DFT results

When the Sn2InY2 (100) surface (space group P4/mbm, no. 127) (7.7 Å film) is calculated with HISS, the E_vac − E_F is 3.52 eV.
We ran HSEsol on the PdMnSrAs2 (100) surface (space group I-4m2, no. 119) (8.3 Å film) (remark: doubtful: this k-mesh is coarse for a metal) and found that its E_vac − E_F is 4.06 eV.